At the r2SCAN+rVV10 level, t-ZrO2:Y (P42/nmc) with 12.5% Y on the cation sublattice and 3.12% charge-compensating V_O on the O sublattice (ε_xx = ε_yy = -2% referred to the polar phase's (001) plane, this phase's own lowest-energy orientation, one SQS realization, Zr28Y4O62) (remark: not checked against measurements) shows a minimum pseudocubic lattice parameter of 4.999 Å, a median of the three pseudocubic lattice parameters of 5.177 Å and a longest edge of the pseudocubic cell of 5.182 Å.
At the LAK on r2SCAN geometries level, a Ga atom (bonded to 4 O; 3.57 Å from the defect) at interstitial H (charge -1; as H on metal; nearest metals Ga at 1.6 Å, Ga at 2.0 Å, Ga at 2.5 Å, Ga at 3.1 Å and Zn at 3.4 Å) in amorphous Ga-Zn oxide (Ga:Zn = 2:1) (remark: such values missed their lab check; a learned potential made the glass; usually not the lowest form at this charge) shows a ⁷¹Ga quadrupolar coupling constant C_Q of 22.8 MHz.
According to dielectric-dependent range-separated hybrid r2SCAN, Ge adatom on free-standing monolayer h-BN (remark: the conduction band edge is a weakly bound state; such values missed their lab check) has a trap depth E_c − E_t (2+/+) of 7.92 eV, a trap depth E_c − E_t (+/0) of 5.38 eV and a trap depth E_c − E_t (0/−) of 1.54 eV.
According to RPBE-D3//r2SCAN+rVV10, EtSH adsorbed on bare diamond(100), with symmetric dimers (2×1) (intact molecule, surface coverage 0.99 nm^-2) (remark: the same calculation in r2SCAN+rVV10 missed its lab check; at best metastable, as a reacted form is lower in r2SCAN+rVV10) has a ΔE_ads (negative means binding) of -0.43 eV.
At the r2SCAN+rVV10 level, AsH3 adsorbed on bare Al(111) (coverage 0.91 per nm², intact) shows an energy cost of deforming the surface to its adsorbed geometry of 0.01 eV, a distortion energy of the adsorbate, E_dist,ads of 0.04 eV, an interaction energy (E_int) of the distorted fragments, adsorbate and surface of -0.36 eV, an E_ads,nl (nonlocal dispersion part of the adsorption energy) of -0.16 eV, a ΔZPE_ads of 0.03 eV and a maximum adsorbate vibrational wavenumber (harmonic approximation) of 2200 1/cm.
According to r2SCAN+rVV10 on r2SCAN geometries, calcium interstitial in amorphous Al3O3N (E_F − E_VBM = E_g/2) (remark: not checked against measurements; a learned potential made the glass) has a ground-state charge state of 2 e.
At the LDA level, a bilayer of ZrSSe (S-Zr-Se from the bottom) sliding from AbC AcB to AbC BaC stacking (atomic planes listed from the bottom, A/B/C for anions and a/b/c for cations) (remark: not checked against measurements; the LDA lacks long-range dispersion) shows an interlayer binding energy per area in AbC BaC stacking of 11.62 meV/Å².
At the G0W0@ωB97X-D3(BJ)//ωB97X-D3(BJ) level, gaseous GaCl2(NiPr2) (name: dichloro(diisopropylamido)gallium) (remark: not checked against measurements) shows a binding energy of occupied level 14, counted from the highest, with levels of like energy grouped of 15.3 eV, a binding energy of occupied level 15, counted from the highest, with levels of like energy grouped of 16.0 eV, a binding energy of occupied level 16, counted from the highest, with levels of like energy grouped of 16.9 eV, a binding energy of occupied level 17, counted from the highest, with levels of like energy grouped of 18.6 eV, a binding energy of occupied level 18, counted from the highest, with levels of like energy grouped of 20.1 eV and a binding energy of occupied level 19, counted from the highest, with levels of like energy grouped of 22.6 eV.